{"formula": "amorphous SiO2 surface carrying 4.1 × 10¹⁴ OH/cm²", "case": "band of the torsion of OH bonded to Si (mixed with the motion of the slab's own bonds; skeletal bend at Si bonded to four O; one mode per cell) at the reacting site before the step O-H* + (O)2Hf(C5H5)(NMe2)* → (O)3Hf(C5H5)* + HNMe2 (earlier: HfCp(NMe2)3 binds at O-H and loses NMe2 as HNMe2, then the grafted group loses NMe2 as HNMe2 to another O-H), computational cell 1.5 nm² in area", "xc": "rev-vdW-DF2", "remark": "such values missed their lab check in r2SCAN+rVV10; one small patch, and a learned potential made the glass; less sure, as it couples to atoms that were held", "harmonic frequency [cm⁻¹]": 762}